Simulation summary

1. delafossite AgInO2(10-10) slab, 3.8 Å thick: MACE-MPA-0 (machine-learned potential) surface energy 1.10 J/m2
2. Zr2Se(11-20) slab in P6_3/mmc, 5.2 Å thick: r2SCAN+SOC (remark: doubtful: it includes the strain energy of another functional's geometry) surface energy 1.52 J/m2
3. Ti4Co(100) slab in I4/m, 14.0 Å thick: DFT (LDA) (remark: doubtful: it includes the strain energy of another functional's geometry) surface energy 2.33 J/m2
4. GaAl2PAs2(100) slab in Immm, 3.6 Å thick: vdW-DF3-opt2 (remark: doubtful: it includes the strain energy of another functional's geometry) surface energy 0.61 J/m2
5. tetragonal zircon BiVO4(100) slab, 3.7 Å thick: DFT-r2SCAN surface energy 0.41 J/m2
6. MgZn2Se3(100) slab in I-4m2, 6.1 Å thick: vdW-DF3-opt1 (remark: doubtful: it includes the strain energy of another functional's geometry) surface energy 0.56 J/m2
7. CsVO3 in Pbcm, (010) surface, 6.1 Å film: DFT-r2SCAN surface energy 0.18 J/m2
8. Cu2O3(110) slab in Fdd2, 3.7 Å thick: r2SCAN+rVV10 surface energy 1.94 J/m2
9. CoAg3Cu2(100) slab in C2/m, 12.3 Å thick: HSE12 (remark: doubtful: it includes the strain energy of another functional's geometry) surface energy 1.06 J/m2
10. UHg2(10-10) slab in P6/mmm, 4.4 Å thick: DFT-HSE06 (remark: doubtful: it includes the strain energy of another functional's geometry) surface energy 0.94 J/m2
11. LaNb2Al4 in I4/mmm, (100) surface, 10.5 Å film: HSE03 (remark: doubtful: it includes the strain energy of another functional's geometry) surface energy 1.64 J/m2
12. Hf4O(110) slab in Fdd2, 14.9 Å thick: DFT-PBEsol surface energy 2.30 J/m2
13. Ag4Cu(101) slab in P4/mmm, 8.4 Å thick: DFT-r2SCAN surface energy 1.14 J/m2
14. SrCuSb(11-20) slab in P6_3/mmc, 8.9 Å thick: DFT-r2SCAN surface energy 0.83 J/m2
15. CrWN2(11-20) slab in R3m, 7.1 Å thick: vdW-DF-cx (remark: not the ground state; doubtful: it includes the strain energy of another functional's geometry) surface energy 2.75 J/m2
16. TiAl5(100) slab in Cmmm, 7.9 Å thick: DFT-HSE06 (remark: doubtful: it includes the strain energy of another functional's geometry) surface energy 1.38 J/m2
17. BiMnSe3(100) slab in P2_1/m, 12.0 Å thick: DFT-r2SCAN (remark: doubtful: it includes the strain energy of another functional's geometry) surface energy 0.15 J/m2
18. IrPt2(10-10) slab in P-3m1, 12.0 Å thick: MS0 (remark: doubtful: it includes the strain energy of another functional's geometry) surface energy 2.31 J/m2
19. Ba2O(100) slab in P4/nmm, 7.6 Å thick: MS-PBEl (remark: doubtful: it includes the strain energy of another functional's geometry) surface energy 0.25 J/m2
20. CsLiTeCl6(11-20) slab in P312, 9.9 Å thick: DFT-PBEsol surface energy 0.24 J/m2
21. B19′ TiPd(010) slab, 13.6 Å thick: DFT-r2SCAN surface energy 1.94 J/m2
22. Cs2LuAgF6(110) slab in Fm-3m, 12.9 Å thick: DFT-r2SCAN surface energy 0.34 J/m2
23. MgCuP(001) slab in P4/nmm, 18.3 Å thick: DFT-PBEsol surface energy 0.83 J/m2
24. SrLaAgIn(110) slab in F-43m, 11.0 Å thick: DFT-r2SCAN surface energy 0.66 J/m2